First-principles data

According to PBEsol + Boltzmann transport with a constant mean free path, LiPt in P-6m2, No. 187 (geometry optimized at the r²SCAN level) (remark: not checked against measurements) has a three-axis average of the transverse orbital MR at a field-mean free path product of 100 T nm of 0.41 %, a three-axis average of the transverse orbital MR at a field-mean free path product of 1000 T nm of 15 %, an orbital Δρ_∥/ρ_0 averaged over three axes at Bℓ = 100 T·nm of 0.010 % and an orbital Δρ_∥/ρ_0 averaged over three axes at Bℓ = 1000 T·nm of 0.38 %.
At the PBEsol + Boltzmann transport with a constant mean free path level, Pb3Y in Pm-3m, No. 221 (geometry optimized at the r²SCAN level) (remark: not checked against measurements) shows a three-axis average of the transverse orbital MR at a field-mean free path product of 100 T nm of 3.1 %, a three-axis average of the transverse orbital MR at a field-mean free path product of 1000 T nm of 54 %, an orbital Δρ_∥/ρ_0 averaged over three axes at Bℓ = 100 T·nm of 2.3 % and an orbital Δρ_∥/ρ_0 averaged over three axes at Bℓ = 1000 T·nm of 36 %.
According to HSE06 + Boltzmann transport with a constant mean free path, HfPtGa in P-62c (r2SCAN structure) (remark: not checked against measurements) has a three-axis average of the transverse orbital MR at a field-mean free path product of 100 T nm of 1.4 %, a three-axis average of the transverse orbital MR at a field-mean free path product of 1000 T nm of 52 %, an orbital Δρ_∥/ρ_0 averaged over three axes at Bℓ = 100 T·nm of 0.62 % and an orbital Δρ_∥/ρ_0 averaged over three axes at Bℓ = 1000 T·nm of 17 %.
At the r2SCAN + SOC + Boltzmann transport with a constant mean free path level, Bi2CuZr6 in P-62m, No. 189 (geometry optimized at the r²SCAN level) (remark: not checked against measurements) shows a three-axis average of the transverse orbital MR at a field-mean free path product of 100 T nm of 0.88 %, a three-axis average of the transverse orbital MR at a field-mean free path product of 1000 T nm of 30 %, an orbital Δρ_∥/ρ_0 averaged over three axes at Bℓ = 100 T·nm of 0.42 % and an orbital Δρ_∥/ρ_0 averaged over three axes at Bℓ = 1000 T·nm of 15 %.
At the PBEsol + Boltzmann transport with a constant mean free path level, BIr3Sc in Pm-3m, No. 221 (geometry optimized at the r²SCAN level) (remark: not checked against measurements) shows a three-axis average of the transverse orbital MR at a field-mean free path product of 100 T nm of 0.41 %, a three-axis average of the transverse orbital MR at a field-mean free path product of 1000 T nm of 21 %, an orbital Δρ_∥/ρ_0 averaged over three axes at Bℓ = 100 T·nm of 0.33 % and an orbital Δρ_∥/ρ_0 averaged over three axes at Bℓ = 1000 T·nm of 18 %.
According to PBEsol + Boltzmann transport with a constant mean free path, Al9Rh2 in P21/c, No. 14 (r2SCAN-relaxed structure, a < b < c) (remark: not checked against measurements) has a three-axis average of the transverse orbital MR at a field-mean free path product of 100 T nm of 3.9 %, a three-axis average of the transverse orbital MR at a field-mean free path product of 1000 T nm of 73 %, an orbital Δρ_∥/ρ_0 averaged over three axes at Bℓ = 100 T·nm of 2.3 % and an orbital Δρ_∥/ρ_0 averaged over three axes at Bℓ = 1000 T·nm of 37 %.
According to PBEsol + Boltzmann transport with a constant mean free path, AgCuO2 in C2/m, No. 12 (r2SCAN-relaxed structure, b < c < a) (remark: not checked against measurements; it has a gap, or nearly one, in some functional, so may be no metal; the lattice has imaginary phonons at 295 K in one or more functionals) has a three-axis average of the transverse orbital MR at a field-mean free path product of 100 T nm of 1.1 %, a three-axis average of the transverse orbital MR at a field-mean free path product of 1000 T nm of 54 %, an orbital Δρ_∥/ρ_0 averaged over three axes at Bℓ = 100 T·nm of 0.32 % and an orbital Δρ_∥/ρ_0 averaged over three axes at Bℓ = 1000 T·nm of 11 %.
At the LAK + Boltzmann transport with a constant mean free path level, tetragonal BaNi2As2 in I4/mmm (r2SCAN structure) (remark: not checked against measurements) shows a three-axis average of the transverse orbital MR at a field-mean free path product of 100 T nm of 1.1 %, a three-axis average of the transverse orbital MR at a field-mean free path product of 1000 T nm of 36 %, an orbital Δρ_∥/ρ_0 averaged over three axes at Bℓ = 100 T·nm of 0.26 % and an orbital Δρ_∥/ρ_0 averaged over three axes at Bℓ = 1000 T·nm of 9.7 %.
According to r2SCAN + SOC + Boltzmann transport with a constant mean free path, Na2AuSn3 in P63/mmc (r2SCAN structure) (remark: not checked against measurements) has a three-axis average of the transverse orbital MR at a field-mean free path product of 100 T nm of 6.4 %, a three-axis average of the transverse orbital MR at a field-mean free path product of 1000 T nm of 150 %, an orbital Δρ_∥/ρ_0 averaged over three axes at Bℓ = 100 T·nm of 3.1 % and an orbital Δρ_∥/ρ_0 averaged over three axes at Bℓ = 1000 T·nm of 40 %.
At the r2SCAN + Boltzmann transport with a constant mean free path level, Ge5Ir3La2 in Ibam, No. 72 (after r2SCAN structural relaxation, unit cell with c < a < b) (remark: not checked against measurements) shows a three-axis average of the transverse orbital MR at a field-mean free path product of 100 T nm of 5.8 %, a three-axis average of the transverse orbital MR at a field-mean free path product of 1000 T nm of 110 %, an orbital Δρ_∥/ρ_0 averaged over three axes at Bℓ = 100 T·nm of 2.5 % and an orbital Δρ_∥/ρ_0 averaged over three axes at Bℓ = 1000 T·nm of 30 %.
According to LAK + Boltzmann transport with a constant mean free path, tetratin triphosphide in R-3m, No. 166 (geometry optimized at the r²SCAN level) (remark: not checked against measurements) has a three-axis average of the transverse orbital MR at a field-mean free path product of 100 T nm of 4.2 %, a three-axis average of the transverse orbital MR at a field-mean free path product of 1000 T nm of 78 %, an orbital Δρ_∥/ρ_0 averaged over three axes at Bℓ = 100 T·nm of 1.9 % and an orbital Δρ_∥/ρ_0 averaged over three axes at Bℓ = 1000 T·nm of 39 %.
According to PBEsol + Boltzmann transport with a constant mean free path, B2Li2Rh3 in Pbam, No. 55 (after r2SCAN structural relaxation, unit cell with c < a < b) (remark: not checked against measurements) has a three-axis average of the transverse orbital MR at a field-mean free path product of 100 T nm of 1.3 %, a three-axis average of the transverse orbital MR at a field-mean free path product of 1000 T nm of 34 %, an orbital Δρ_∥/ρ_0 averaged over three axes at Bℓ = 100 T·nm of 0.33 % and an orbital Δρ_∥/ρ_0 averaged over three axes at Bℓ = 1000 T·nm of 8.2 %.
At the r2SCAN + SOC + Boltzmann transport with a constant mean free path level, Au5Ca in F-43m, No. 216 (geometry optimized at the r²SCAN level) (remark: not checked against measurements) shows a three-axis average of the transverse orbital MR at a field-mean free path product of 100 T nm of 1.8 %, a three-axis average of the transverse orbital MR at a field-mean free path product of 1000 T nm of 41 %, an orbital Δρ_∥/ρ_0 averaged over three axes at Bℓ = 100 T·nm of 1.2 % and an orbital Δρ_∥/ρ_0 averaged over three axes at Bℓ = 1000 T·nm of 28 %.
At the r2SCAN + Boltzmann transport with a constant mean free path level, LaMgCu2 in P63/mmc (r2SCAN structure) (remark: not checked against measurements) shows a three-axis average of the transverse orbital MR at a field-mean free path product of 100 T nm of 1.1 %, a three-axis average of the transverse orbital MR at a field-mean free path product of 1000 T nm of 30 %, an orbital Δρ_∥/ρ_0 averaged over three axes at Bℓ = 100 T·nm of 0.47 % and an orbital Δρ_∥/ρ_0 averaged over three axes at Bℓ = 1000 T·nm of 11 %.
At the HSE06 + Boltzmann transport with a constant mean free path level, NiPdSi in P-62m, No. 189 (geometry optimized at the r²SCAN level) (remark: not checked against measurements) shows a three-axis average of the transverse orbital MR at a field-mean free path product of 100 T nm of 1.3 %, a three-axis average of the transverse orbital MR at a field-mean free path product of 1000 T nm of 49 %, an orbital Δρ_∥/ρ_0 averaged over three axes at Bℓ = 100 T·nm of 0.40 % and an orbital Δρ_∥/ρ_0 averaged over three axes at Bℓ = 1000 T·nm of 11 %.
At the LAK + Boltzmann transport with a constant mean free path level, B2 GaRu (geometry optimized at the r²SCAN level) (remark: not checked against measurements) shows a three-axis average of the transverse orbital MR at a field-mean free path product of 100 T nm of 0.35 %, a three-axis average of the transverse orbital MR at a field-mean free path product of 1000 T nm of 12 %, an orbital Δρ_∥/ρ_0 averaged over three axes at Bℓ = 100 T·nm of 0.12 % and an orbital Δρ_∥/ρ_0 averaged over three axes at Bℓ = 1000 T·nm of 2.1 %.
At the r2SCAN + SOC + Boltzmann transport with a constant mean free path level, GaPPt5 in P4/mmm, No. 123 (geometry optimized at the r²SCAN level) (remark: not checked against measurements; the lattice has imaginary phonons at 295 K in one or more functionals) shows a three-axis average of the transverse orbital MR at a field-mean free path product of 100 T nm of 1.2 %, a three-axis average of the transverse orbital MR at a field-mean free path product of 1000 T nm of 45 %, an orbital Δρ_∥/ρ_0 averaged over three axes at Bℓ = 100 T·nm of 0.28 % and an orbital Δρ_∥/ρ_0 averaged over three axes at Bℓ = 1000 T·nm of 10 %.
At the PBEsol + Boltzmann transport with a constant mean free path level, BaOs2P2 in I4/mmm (r2SCAN structure) (remark: not checked against measurements) shows a three-axis average of the transverse orbital MR at a field-mean free path product of 100 T nm of 0.53 %, a three-axis average of the transverse orbital MR at a field-mean free path product of 1000 T nm of 29 %, an orbital Δρ_∥/ρ_0 averaged over three axes at Bℓ = 100 T·nm of 0.17 % and an orbital Δρ_∥/ρ_0 averaged over three axes at Bℓ = 1000 T·nm of 5.2 %.
According to r2SCAN + Boltzmann transport with a constant mean free path, LuPdSn in P-62m, No. 189 (geometry optimized at the r²SCAN level) (remark: not checked against measurements) has a three-axis average of the transverse orbital MR at a field-mean free path product of 100 T nm of 1.3 %, a three-axis average of the transverse orbital MR at a field-mean free path product of 1000 T nm of 34 %, an orbital Δρ_∥/ρ_0 averaged over three axes at Bℓ = 100 T·nm of 0.61 % and an orbital Δρ_∥/ρ_0 averaged over three axes at Bℓ = 1000 T·nm of 14 %.
At the LAK + Boltzmann transport with a constant mean free path level, PtIn in C2/m (r2SCAN structure, axes b < c < a) (remark: not checked against measurements) shows a three-axis average of the transverse orbital MR at a field-mean free path product of 100 T nm of 2.4 %, a three-axis average of the transverse orbital MR at a field-mean free path product of 1000 T nm of 55 %, an orbital Δρ_∥/ρ_0 averaged over three axes at Bℓ = 100 T·nm of 1.4 % and an orbital Δρ_∥/ρ_0 averaged over three axes at Bℓ = 1000 T·nm of 29 %.
According to r2SCAN + Boltzmann transport with a constant mean free path, Al13Os4 in C2/m, No. 12 (r2SCAN-relaxed structure, b < c < a) (remark: not checked against measurements) has a three-axis average of the transverse orbital MR at a field-mean free path product of 100 T nm of 1.8 %, a three-axis average of the transverse orbital MR at a field-mean free path product of 1000 T nm of 47 %, an orbital Δρ_∥/ρ_0 averaged over three axes at Bℓ = 100 T·nm of 0.94 % and an orbital Δρ_∥/ρ_0 averaged over three axes at Bℓ = 1000 T·nm of 20 %.
According to HSE06 + Boltzmann transport with a constant mean free path, GePdZr in Pnma, No. 62 (at the r2SCAN equilibrium geometry, lattice constants ordered b < a < c) (remark: not checked against measurements; its Fermi surface is small, so slight doping could change this greatly) has a three-axis average of the transverse orbital MR at a field-mean free path product of 100 T nm of 6.5 %, a three-axis average of the transverse orbital MR at a field-mean free path product of 1000 T nm of 210 %, an orbital Δρ_∥/ρ_0 averaged over three axes at Bℓ = 100 T·nm of 1.0 % and an orbital Δρ_∥/ρ_0 averaged over three axes at Bℓ = 1000 T·nm of 16 %.
At the HSE06 + Boltzmann transport with a constant mean free path level, palladosilicide (dipalladium silicide) (geometry optimized at the r²SCAN level) (remark: not checked against measurements) shows a three-axis average of the transverse orbital MR at a field-mean free path product of 100 T nm of 1.8 %, a three-axis average of the transverse orbital MR at a field-mean free path product of 1000 T nm of 50 %, an orbital Δρ_∥/ρ_0 averaged over three axes at Bℓ = 100 T·nm of 0.54 % and an orbital Δρ_∥/ρ_0 averaged over three axes at Bℓ = 1000 T·nm of 11 %.
According to PBEsol + Boltzmann transport with a constant mean free path, RhIn3 in P42/mnm (r2SCAN structure) (remark: not checked against measurements) has a three-axis average of the transverse orbital MR at a field-mean free path product of 100 T nm of 2.4 %, a three-axis average of the transverse orbital MR at a field-mean free path product of 1000 T nm of 81 %, an orbital Δρ_∥/ρ_0 averaged over three axes at Bℓ = 100 T·nm of 1.6 % and an orbital Δρ_∥/ρ_0 averaged over three axes at Bℓ = 1000 T·nm of 39 %.
According to HSE06 + Boltzmann transport with a constant mean free path, Ge2LaPd2 in I4/mmm, No. 139 (geometry optimized at the r²SCAN level) (remark: not checked against measurements) has a three-axis average of the transverse orbital MR at a field-mean free path product of 100 T nm of 0.69 %, a three-axis average of the transverse orbital MR at a field-mean free path product of 1000 T nm of 19 %, an orbital Δρ_∥/ρ_0 averaged over three axes at Bℓ = 100 T·nm of 0.21 % and an orbital Δρ_∥/ρ_0 averaged over three axes at Bℓ = 1000 T·nm of 7.7 %.
At the r2SCAN + Boltzmann transport with a constant mean free path level, BaPtCd2 in Cmcm (r2SCAN structure, axes a < c < b) (remark: not checked against measurements) shows a three-axis average of the transverse orbital MR at a field-mean free path product of 100 T nm of 3.1 %, a three-axis average of the transverse orbital MR at a field-mean free path product of 1000 T nm of 72 %, an orbital Δρ_∥/ρ_0 averaged over three axes at Bℓ = 100 T·nm of 1.5 % and an orbital Δρ_∥/ρ_0 averaged over three axes at Bℓ = 1000 T·nm of 24 %.
At the HSE06 + Boltzmann transport with a constant mean free path level, Mg2Rh5GeB2 in P4/mbm (r2SCAN structure) (remark: not checked against measurements) shows a three-axis average of the transverse orbital MR at a field-mean free path product of 100 T nm of 4.3 %, a three-axis average of the transverse orbital MR at a field-mean free path product of 1000 T nm of 88 %, an orbital Δρ_∥/ρ_0 averaged over three axes at Bℓ = 100 T·nm of 2.1 % and an orbital Δρ_∥/ρ_0 averaged over three axes at Bℓ = 1000 T·nm of 39 %.
At the PBEsol + Boltzmann transport with a constant mean free path level, Bi2Nb3S6 in P63/mcm (r2SCAN structure) (remark: not checked against measurements) shows a three-axis average of the transverse orbital MR at a field-mean free path product of 100 T nm of 1.1 %, a three-axis average of the transverse orbital MR at a field-mean free path product of 1000 T nm of 26 %, an orbital Δρ_∥/ρ_0 averaged over three axes at Bℓ = 100 T·nm of 0.15 % and an orbital Δρ_∥/ρ_0 averaged over three axes at Bℓ = 1000 T·nm of 2.3 %.
At the r2SCAN + SOC + Boltzmann transport with a constant mean free path level, YGa6 in P4/nbm (r2SCAN structure) (remark: not checked against measurements) shows a three-axis average of the transverse orbital MR at a field-mean free path product of 100 T nm of 3.7 %, a three-axis average of the transverse orbital MR at a field-mean free path product of 1000 T nm of 100 %, an orbital Δρ_∥/ρ_0 averaged over three axes at Bℓ = 100 T·nm of 0.57 % and an orbital Δρ_∥/ρ_0 averaged over three axes at Bℓ = 1000 T·nm of 7.0 %.
According to LAK + Boltzmann transport with a constant mean free path, Al2Ge2Sr3 in Immm, No. 71 (r2SCAN-relaxed structure, a < b < c) (remark: not checked against measurements) has a three-axis average of the transverse orbital MR at a field-mean free path product of 100 T nm of 0.57 %, a three-axis average of the transverse orbital MR at a field-mean free path product of 1000 T nm of 30 %, an orbital Δρ_∥/ρ_0 averaged over three axes at Bℓ = 100 T·nm of 0.22 % and an orbital Δρ_∥/ρ_0 averaged over three axes at Bℓ = 1000 T·nm of 8.5 %.
According to LAK + Boltzmann transport with a constant mean free path, B4Ta3 in Immm, No. 71 (r2SCAN-relaxed structure, a < b < c) (remark: not checked against measurements) has a three-axis average of the transverse orbital MR at a field-mean free path product of 100 T nm of 1.8 %, a three-axis average of the transverse orbital MR at a field-mean free path product of 1000 T nm of 40 %, an orbital Δρ_∥/ρ_0 averaged over three axes at Bℓ = 100 T·nm of 0.89 % and an orbital Δρ_∥/ρ_0 averaged over three axes at Bℓ = 1000 T·nm of 17 %.
According to LAK + Boltzmann transport with a constant mean free path, Bi2Hf in Pnnm, No. 58 (after r2SCAN structural relaxation, unit cell with c < a < b) (remark: not checked against measurements; without dispersion, so weakly bound layers or chains may lie too far apart) has a three-axis average of the transverse orbital MR at a field-mean free path product of 100 T nm of 5.5 %, a three-axis average of the transverse orbital MR at a field-mean free path product of 1000 T nm of 120 %, an orbital Δρ_∥/ρ_0 averaged over three axes at Bℓ = 100 T·nm of 1.4 % and an orbital Δρ_∥/ρ_0 averaged over three axes at Bℓ = 1000 T·nm of 11 %.